DFT results

Co_Re in hexagonal Re in P6₃/mmc, No. 194 was studied in RPBE on r2SCAN geometries (remark: not checked against measurements), where its E_sol(Co) vs. bulk Co equals 0.08 eV. Within DFT-r2SCAN, an O atom (of a hydroxyl; neighbours In at 2.19 Å (which has 5 O), In at 2.25 Å (5 O), In at 2.54 Å (6 O); H at 0.978 Å; 0.98 Å from the defect) at interstitial H (charge +1; as a hydroxyl; nearest metals In at 2.6 Å, In at 2.6 Å, In at 2.6 Å, In at 3.1 Å and In at 3.5 Å) in amorphous In2O3 (remark: such values missed their lab check; a learned potential made the glass) is found to have a nuclear quadrupole coupling constant C_Q of ¹⁷O of -5.36 MHz and a quadrupole asymmetry parameter η of 0.80. A surface Ru atom (bonded to 9 Ru, and to Cl of the adsorbate; level with the adsorbate-free surface's top heavy atom; one of 4 alike) beside intact adsorbed HfCp2Cl2 on uncovered (0001) face of ruthenium (coverage = 0.99/nm2) was studied in r2SCAN ΔSCF on r2SCAN+rVV10 geometries (remark: its lab check passed, but had no case like this; at best metastable, as a reacted form is lower), where its Ru 3d5/2 core-level binding energy relative to EF (calibrated against one experimental peak) equals 279.70 eV, its Ru 3d5/2 core-level shift with respect to the substrate line equals -0.29 eV, its initial-state contribution to the substrate-referenced ruthenium 3d5/2 binding-energy shift equals -0.24 eV and its screening component of the substrate-referenced ruthenium 3d5/2 binding-energy shift equals -0.05 eV. Within DFT-HSE06, Ru on La's site in hexagonal La2O3 in P-3m1 is found to have an emission linewidth at 300 K for hole capture by the -1 charge state of 0.63 eV.